Calculated properties

crystal; space group; case; functional; result
rhombohedral Ga₂Zn₃Se₆; R3; uniaxial [0001] strain of +1%; LDA; V/N 22.6 Å^3/atom
trigonal GaSnKF₆; P312; -; PBEsol; conduction-band effective mass 0.66 m_0
orthorhombic Ga₂NiRh₃; Cmmm; -; r²SCAN; net magnetization 0.31 μB per atom
cubic In₃BN₄; P-43m; -; LDA; "DOS within ~0.2 eV of EF 0.044 states/eV per atom; G_VRH 83.67 GPa; Young's modulus (Voigt–Reuss–Hill average) 217.7 GPa; C11 258.9 GPa; C12 144.1 GPa; C44 107.7 GPa"